DFT results

We ran PBEsol on Hf3ZrCN3 in Cm and found that its density of electronic states g(E) within roughly 0.4 eV on either side of the Fermi level is 0.267 states/eV per atom.
When a neutral C interstitial in W2MoN3 in P-6m2 (24-atom cell) is calculated with PBEsol, the density of electronic states g(E) within roughly 0.4 eV on either side of the Fermi level is 0.373 states/eV per atom.
When rhombohedral Cr1 Te3 V1 in R-3 is calculated with PBE, the density of electronic states g(E) within roughly 0.4 eV on either side of the Fermi level is 0.717 states/eV per atom, the spin polarization ratio near the Fermi energy is 78.33 % and the largest local spin magnetic moment μ_spin is 3.160 μB.
When a Ge-for-Al substitution in tetragonal Al4 Cu1 Ti1 in I4/mmm (with 6.25% germanium) is calculated with LDA (remark: doubtful), the density of electronic states g(E) within roughly 0.4 eV on either side of the Fermi level is 0.667 states/eV per atom.
We ran PBEsol on a neutral Ta vacancy (site 2 of 3) in TaC in P63mc (36-atom cell) and found that its density of electronic states g(E) within roughly 0.4 eV on either side of the Fermi level is 0.412 states/eV per atom.
We ran r2SCAN on tetragonal Cu1 La1 O1 Sb1 in P4/nmm and found that its density of electronic states g(E) within roughly 0.4 eV on either side of the Fermi level is 0.317 states/eV per atom.
When Pt2NiCu9 in P4/mmm is calculated with PBEsol (remark: doubtful), the density of electronic states g(E) within roughly 0.4 eV on either side of the Fermi level is 0.471 states/eV per atom.
We ran LDA on a Pd-for-Rh substitution (next to 6 Rh and 6 Ti) in orthorhombic Rh5 Ti3 in Pbam (with 10% palladium) (remark: doubtful: the average over energy may be far from the value at the Fermi level itself, and can even change the other way) and found that its density of electronic states g(E) within roughly 0.4 eV on either side of the Fermi level is 0.540 states/eV per atom.
When trigonal C2 Nb1 Si1 in P3m1 is calculated with PBEsol, the density of electronic states g(E) within roughly 0.4 eV on either side of the Fermi level is 0.362 states/eV per atom.
We ran SCAN on a Ge-for-Si substitution (next to 3 Ni and 6 Pd) in hexagonal Ni1 Pd1 Si1 in P-62m (with 11.1% germanium) and found that its density of electronic states g(E) within roughly 0.4 eV on either side of the Fermi level is 0.266 states/eV per atom.
We ran PBEsol on a neutral Si monovacancy (site 8 of 9) in trigonal C1 Si3 in P3m1 (calculated in a cell of 36 atoms) and found that its density of electronic states g(E) within roughly 0.4 eV on either side of the Fermi level is 0.200 states/eV per atom.
When an O-for-N substitution in cubic La1 N1 Sc3 in Pm-3m (with 25% oxygen) is calculated with LDA, the density of electronic states g(E) within roughly 0.4 eV on either side of the Fermi level is 1.072 states/eV per atom.
We ran revPBE on tetragonal C1 N2 Nb4 Si1 in I4/mmm and found that its density of electronic states g(E) within roughly 0.4 eV on either side of the Fermi level is 0.553 states/eV per atom.
We ran PBE on a neutral Ru-on-Pt antisite in Ru2Pt in Immm (27-atom cell) and found that its density of electronic states g(E) within roughly 0.4 eV on either side of the Fermi level is 0.907 states/eV per atom.
We ran rSCAN on NbMo2WSe8 in Pmm2 and found that its density of electronic states g(E) within roughly 0.4 eV on either side of the Fermi level is 0.260 states/eV per atom.
When orthorhombic C1 N2 Nb3 in Amm2 is calculated with PBE, the density of electronic states g(E) within roughly 0.4 eV on either side of the Fermi level is 0.419 states/eV per atom.